First-principles data

BaAl4 (space group I4/mmm), ion: Al, by: vacancy, directions: 1
functional: r2SCAN (on a learned potential's structures, which DFT didn't relax again where its forces were small, with any size correction from that potential's own relaxations)
migration barrier for Al by vacancies along the easiest path: 0.52 eV